Computed values

- c-[C(C)CHCHCHCH]* + O* → c-[C(C)CCHCHCH]* + OH* on Ru(0001): rev-vdW-DF2 (remark: not checked against measurements) energy change of the surface reaction, each species adsorbed on its own 0.99 eV